According to r²SCAN, with a core hole, ZrN (space group P6_3/mmc) (element: Zr) has an average Zr 3d5/2 binding energy (core-hole method) of 179.89 eV and a range of Zr 3d5/2 core-level binding energies across sites of 0.60 eV.